Task: estimate the DFT (r2SCAN) result for In$_2$Cs$_3$I$_5$ (space group C2/m, #12).
Answer: heat of formation -1.37 eV atom⁻¹

Task: estimate the hybrid DFT (HSE06) result for HfGe (space group P6$_3$/mmc, #194) (hexagonal wurtzite as starting point) (remark: doubtful: it includes the strain energy of another functional's geometry).
Answer: heat of formation -0.28 eV atom⁻¹

Task: estimate the PET-OMat-S (machine-learned potential) result for YSc2Ga3N6 (space group P-3m1).
Answer: heat of formation -0.90 eV atom⁻¹

Q: What does DFT (PBEsol) give for Zr$_2$V (space group P6/mmm, #191)?
A: The heat of formation is 0.28 eV atom⁻¹.

Task: estimate the DFT (PBEsol) result for RuPtCoNi5 (space group P4/mmm).
Answer: heat of formation 0.04 eV atom⁻¹

Task: estimate the DFT (r2SCAN) result for FrAu2CuSe2 (space group C2/m).
Answer: heat of formation -0.52 eV atom⁻¹

Task: estimate the PBEsol+D3(BJ) result for Zn$_3$AsCl$_2$I (space group Pm, #6) (remark: doubtful: it includes the strain energy of another functional's geometry).
Answer: heat of formation -0.67 eV atom⁻¹

Q: What does PET-OMat-S+D3(BJ) (machine-learned potential) give for stannite-type HgCu$_2$GeTe$_4$?
A: The heat of formation is -0.05 eV atom⁻¹.

Task: estimate the SOGGA result for zirconium digermanide (ZrGe$_2$) (space group Cmcm, #63).
Answer: heat of formation -0.76 eV atom⁻¹

Q: What does MS0 give for Hf4RhAg (space group P4/mmm)?
A: The heat of formation is -0.42 eV atom⁻¹.

Q: What does SevenNet-0 (machine-learned potential) give for sodium tetrathiotantalate (Na$_3$TaS$_4$) (space group I$\bar{4}$2m, #121)?
A: The heat of formation is -1.13 eV atom⁻¹.

Task: estimate the DFT (r2SCAN) result for CsK3GaI5 (space group P1).
Answer: heat of formation -1.54 eV atom⁻¹

Q: What does SevenNet-0 (machine-learned potential) give for BaVNiSb2 (space group I-4m2)?
A: The heat of formation is -0.45 eV atom⁻¹.

Q: What does DFT (PBEsol) give for HfPtSi (space group P-62m)?
A: The heat of formation is -1.12 eV atom⁻¹.

Task: estimate the r2SCAN-L result for InNaSe$_2$ (space group P$\bar{6}$m2, #187).
Answer: heat of formation -0.62 eV atom⁻¹

Q: What does DFT (r2SCAN) give for Sc2N (space group P63mc)?
A: The heat of formation is -1.43 eV atom⁻¹.

Task: estimate the BEEF-vdW result for In$_3$Ta (space group I4/mmm, #139).
Answer: heat of formation 0.31 eV atom⁻¹

Q: What does r2SCAN-L give for SnLaAg (space group P4/nmm, #129) (remark: doubtful: it includes the strain energy of another functional's geometry)?
A: The heat of formation is -0.64 eV atom⁻¹.

Q: What does hybrid DFT (HSE06) give for Zn$_3$Fe$_2$ (space group P$\bar{3}$m1, #164)?
A: The heat of formation is 0.23 eV atom⁻¹.

Task: estimate the DFT (PBEsol) result for lanthanum zinc titanate (La$_2$ZnTiO$_6$) (space group R$\bar{3}$, #148).
Answer: heat of formation -3.05 eV atom⁻¹

Task: estimate the DFT (PBEsol) result for Sr2FeAuO6 (space group R-3) (remark: not the ground state).
Answer: heat of formation -1.63 eV atom⁻¹

Task: estimate the hybrid DFT (HSE06) result for Cu$_2$Sc$_2$Ba$_3$O$_5$S$_2$ (space group I4/mmm, #139).
Answer: heat of formation -2.56 eV atom⁻¹

Task: estimate the RPA@r2SCAN result for copper germanide (Cu$_3$Ge) (space group I4/mmm, #139).
Answer: heat of formation 0.00 eV atom⁻¹

Q: What does optB88-vdW give for La$_2$S$_2$Se (space group Immm, #71)?
A: The heat of formation is -2.26 eV atom⁻¹.

Task: estimate the WC result for Cs6Au2IBr3 (space group C2) (remark: doubtful: it includes the strain energy of another functional's geometry).
Answer: heat of formation -1.27 eV atom⁻¹

Task: estimate the LAK result for In$_2$TiY$_2$ (space group Immm, #71) (remark: doubtful: it includes the strain energy of another functional's geometry).
Answer: heat of formation -0.36 eV atom⁻¹

Q: What does MACE-MPA-0 (machine-learned potential) give for GaRbGeBr$_2$Cl$_4$ (space group C2, #5)?
A: The heat of formation is -1.24 eV atom⁻¹.

Task: estimate the DFT (LDA) result for ordered Cd$_{0.2}$Zn$_{0.8}$S (space group R3m, #160).
Answer: heat of formation -0.87 eV atom⁻¹

Task: estimate the PET-MAD-S 1.6 (machine-learned potential) result for SnGe3 (space group Cmcm).
Answer: heat of formation 0.03 eV atom⁻¹

Q: What does hybrid DFT (HSE06) give for CsBiN (space group C2/m) (remark: doubtful: it relaxed to a cell whose proportions differ from the given one's by over 8%)?
A: The heat of formation is -0.22 eV atom⁻¹.

Q: What does r2SCAN+D3(BJ)-ATM give for InCu$_2$ScO$_4$ (space group P$\bar{3}$m1, #164)?
A: The heat of formation is -1.97 eV atom⁻¹.

Q: What does DFT (r2SCAN) give for Cs2AuI (space group P4/mmm)?
A: The heat of formation is -1.12 eV atom⁻¹.